## melt-quenched amorphous Ge₃₀Si₃₈S₃₂ (at.%)
r2SCAN+rVV10 results
remark: a learned potential made the glass
volumetric mass density: 3.179 g cm⁻³
Young's modulus: 66.2 GPa
CN_avg: 3.35
average bond length d_avg: 2.329 angstrom
ΔEf: -0.131 eV/atom

## melt-quenched amorphous Si₀.₇₂Al₀.₂₈O₁.₀₇N₀.₅₃
DFT-r2SCAN results
remark: a learned potential made the glass
formation energy E_f: -2.245 eV/atom

## melt-quenched amorphous Si₀.₅₅Y₀.₃₆Ca₀.₀₉O₀.₆₄N₀.₇₂
r2SCAN+rVV10 results
remark: a learned potential made the glass
volumetric mass density: 3.842 g cm⁻³
Young's modulus: 130 GPa
cation coordination number (mean): 5.03
average bond length d_avg: 2.090 angstrom
ΔEf: -2.31 eV/atom

## melt-quenched amorphous B₂O₃–Na₂O–SiO₂ (36.5 mol% B₂O₃, 22.2 mol% Na₂O, 41.3 mol% SiO₂)
DFT-r2SCAN results
remark: a learned potential made the glass
static relative permittivity: 5.17

## melt-quenched amorphous Al₂O₃-La₂O₃ (molar ratio 86:14)
r2SCAN with HSE06's shift results
remark: a learned potential made the glass
n(633 nm): 1.736

## melt-quenched amorphous Ga₆As₂₄S₇₀ (at.%)
a learned potential results
volumetric mass density: 2.764 g cm⁻³
total atom concentration: 37.31 atoms/nm³
⟨CN⟩: 2.373

## melt-quenched amorphous SiO₂–Al₂O₃ (68.4 mol% SiO₂, 31.6 mol% Al₂O₃)
r2SCAN+rVV10 results
remark: a learned potential made the glass
volumetric mass density: 2.583 g cm⁻³
Young's modulus: 82.3 GPa
cation coordination number (mean): 4.19
average bond length d_avg: 1.711 angstrom
ΔEf: -3.04 eV/atom

## melt-quenched amorphous Al₂O₃–CaO–SiO₂ (30.7 mol% Al₂O₃, 47.1 mol% CaO, 22.2 mol% SiO₂)
DFT-r2SCAN results
remark: a learned potential made the glass
static relative permittivity: 9.41

## melt-quenched amorphous SnO₂-ZnO-In₂O₃ (molar ratio 61.7:31.9:6.4)
DFT-r2SCAN results
remark: a learned potential made the glass
static relative permittivity: 15.7

## melt-quenched amorphous As₄₄Te₁₂.₃Se₄₃.₇ (at.%)
a learned potential results
volumetric mass density: 4.501 g cm⁻³
total atom concentration: 32.59 atoms/nm³
⟨CN⟩: 2.46

## melt-quenched amorphous SiO₂–Al₂O₃ (83 mol% SiO₂, 17 mol% Al₂O₃)
DFT-r2SCAN results
remark: a learned potential made the glass
static relative permittivity: 4.61

## melt-quenched amorphous B₁₈H₅Si₇₇ (mass density 2.435 g cm⁻³)
r2SCAN+rVV10 results
remark: a learned potential made the glass
Young's modulus: 130 GPa
CN_avg: 4.20
average bond length d_avg: 2.231 angstrom
ΔEf: 0.309 eV/atom
calculated pressure: 1.6 GPa

## melt-quenched amorphous Y₂O₃–ZrO₂–Ta₂O₅ (45.9 mol% Y₂O₃, 49.6 mol% ZrO₂, 4.5 mol% Ta₂O₅)
r2SCAN with HSE06's shift results
remark: a learned potential made the glass
calculated band gap energy by the Tauc method: 5.26 eV
n(633 nm): 2.051

## melt-quenched amorphous Zr₀.₇₅Hf₀.₂₅O₁.₆₉N₀.₂₁
r2SCAN with HSE06's shift results
remark: a learned potential made the glass
calculated band gap energy by the Tauc method: 4.10 eV
n(633 nm): 2.261

## amorphous Si6Ge5Se79Te10
r2SCAN with HSE06's shift results
remark: a learned potential made the glass; this method failed a lab check: Tauc gap, between like materials
calculated band gap energy by the Tauc method: 1.35 eV

## melt-quenched amorphous C₃₇H₅Si₅₈ (mass density 2.159 g cm⁻³)
r2SCAN+rVV10 results
remark: a learned potential made the glass
Young's modulus: 125 GPa
average bond length d_avg: 2.010 angstrom
ΔEf: 0.287 eV/atom
calculated pressure: -4.8 GPa

## melt-quenched amorphous Si₀.₇₅Ca₀.₂₅O₁.₃₂N₀.₂₉
DFT-r2SCAN results
remark: a learned potential made the glass
static relative permittivity: 7.44

## melt-quenched amorphous La₂O₃–SiO₂–Al₂O₃ (39.1 mol% La₂O₃, 43.8 mol% SiO₂, 17.2 mol% Al₂O₃)
DFT-r2SCAN results
remark: a learned potential made the glass
calculated band gap Eg including band-tail states: 4.42 eV

## melt-quenched amorphous Ge₂₀Sb₁₉Te₆₁ (at.%)
DFT-HSE06 results
remark: a learned potential made the glass
calculated bandgap without tail states: 1.28 eV

## melt-quenched amorphous Hf₀.₅₂La₀.₃Al₀.₁₈O₁.₃N₀.₃₁
r2SCAN with HSE06's shift results
remark: a learned potential made the glass
calculated band gap energy by the Tauc method: 4.07 eV
n(633 nm): 2.148

## amorphous Hf68Zr23Al9 oxide
r2SCAN with HSE06's shift results
remark: a learned potential made the glass
calculated band gap energy by the Tauc method: 5.36 eV
n(633 nm): 2.087

## amorphous Si75Sr25 oxynitride with 67% N
r2SCAN with HSE06's shift results
remark: a learned potential made the glass
calculated band gap energy by the Tauc method: 4.55 eV
n(633 nm): 1.875

## melt-quenched amorphous Si₀.₈₃Sc₀.₁₇O₁.₂₈N₀.₄₃
DFT-HSE06 results
remark: a learned potential made the glass
calculated band gap Eg including band-tail states: 4.42 eV

## melt-quenched amorphous Si₀.₉H₀.₁ (mass density 2.199 g cm⁻³)
r2SCAN with HSE06's shift results
remark: a learned potential made the glass; this method failed a lab check: refractive index
n(633 nm): 4.131